{"compound": "alpha-quartz GeO2", "system": "S on the O site (SO)", "method": "DD-RSH-CAM", "remark": "this charge state isn't settled", "distance from the S atom to its nearest neighbour, O (charge +4) [Å]": 1.63, "displacement of the S atom from the lattice site (charge +4) [Å]": 2.16, "distance from the S atom to its nearest neighbour, O (charge +3) [Å]": 1.52, "displacement of the S atom from the lattice site (charge +3) [Å]": 1.19, "distance from the S atom to its nearest neighbour, Ge (charge +1) [Å]": 2.25, "displacement of the S atom from the lattice site (charge +1) [Å]": 0.59}
{"compound": "B-Nb2O5", "space_group": "#15", "system": "S on the O site (SO), Wyckoff position 8f, coordinated by 2 Nb at 1.94 Å on average", "method": "DD-RSH-CAM", "distance from the S atom to its nearest neighbour, O (charge +6) [Å]": 1.47, "displacement of the S atom from the lattice site (charge +6) [Å]": 1.58, "distance from the S atom to its nearest neighbour, O (charge +4) [Å]": 1.54, "displacement of the S atom from the lattice site (charge +4) [Å]": 1.52, "distance from the S atom to its nearest neighbour, Nb (charge 0) [Å]": 2.18, "displacement of the S atom from the lattice site (charge 0) [Å]": 0.50}
{"compound": "ZnInGaO4", "space_group": "#160", "system": "S on the O site (SO), at the 3a Wyckoff position with 1 Ga + 3 Zn neighbours, average distance 1.98 Å", "method": "DFT (r2SCAN)", "distance from the S atom to its nearest neighbour, O (charge +6) [Å]": 1.53, "displacement of the S atom from the lattice site (charge +6) [Å]": 1.87, "distance from the S atom to its nearest neighbour, Zn (charge 0) [Å]": 2.23, "displacement of the S atom from the lattice site (charge 0) [Å]": 0.21}
{"compound": "α-Ga2O3", "system": "S on the O site (SO)", "method": "DD-RSH-CAM", "remark": "this charge state isn't settled", "distance from the S atom to its nearest neighbour, O (charge +6) [Å]": 1.51, "displacement of the S atom from the lattice site (charge +6) [Å]": 1.41, "distance from the S atom to its nearest neighbour, O (charge +5) [Å]": 1.51, "displacement of the S atom from the lattice site (charge +5) [Å]": 1.51, "distance from the S atom to its nearest neighbour, Ga (charge 0) [Å]": 2.17, "displacement of the S atom from the lattice site (charge 0) [Å]": 0.10}
{"compound": "ferroelectric LiNbO3", "space_group": "R3c", "system": "S on O's site", "method": "DFT (r2SCAN)", "distance from the S atom to its nearest neighbour, O (charge +6) [Å]": 1.57, "displacement of the S atom from the lattice site (charge +6) [Å]": 2.17, "distance from the S atom to its nearest neighbour, O (charge +2) [Å]": 1.68, "displacement of the S atom from the lattice site (charge +2) [Å]": 0.67}
{"compound": "YAG (Y3Al5O12)", "system": "S on the O site (SO)", "method": "DFT (r2SCAN)", "distance from the S atom to its nearest neighbour, O (charge +6) [Å]": 1.52, "displacement of the S atom from the lattice site (charge +6) [Å]": 1.48, "distance from the S atom to its nearest neighbour, O (charge +4) [Å]": 1.60, "displacement of the S atom from the lattice site (charge +4) [Å]": 1.21, "distance from the S atom to its nearest neighbour, O (charge +2) [Å]": 1.70, "displacement of the S atom from the lattice site (charge +2) [Å]": 0.68}
{"compound": "α-Al2O3", "space_group": "#167", "system": "S on the O site (SO)", "method": "hybrid DFT (HSE06)", "distance from the S atom to its nearest neighbour, O (charge +4) [Å]": 1.60, "displacement of the S atom from the lattice site (charge +4) [Å]": 1.27, "distance from the S atom to its nearest neighbour, O (charge +2) [Å]": 1.71, "displacement of the S atom from the lattice site (charge +2) [Å]": 0.42, "distance from the S atom to its nearest neighbour, Al (charge 0) [Å]": 2.10, "displacement of the S atom from the lattice site (charge 0) [Å]": 0.12}
{"compound": "ZrO2", "space_group": "#29", "system": "S on the O site (SO), at the 4a Wyckoff position with 3 Zr + 1 O neighbours, average distance 2.23 Å", "method": "DFT (r2SCAN)", "distance from the S atom to its nearest neighbour, O (charge +4) [Å]": 1.59, "displacement of the S atom from the lattice site (charge +4) [Å]": 1.21, "distance from the S atom to its nearest neighbour, O (charge +2) [Å]": 1.69, "displacement of the S atom from the lattice site (charge +2) [Å]": 0.26}